orthorhombic MnFe₃ (space group Cmmm, #65)
functional: MEAM (force field)
volume: 11.9 Å³/atom

monoclinic VPt₂Se₄Te₂ (space group C2/m, #12), uniaxially strained by +1.6% along [010]
functional: PBE+D3(BJ)
volume: 21.7 Å³/atom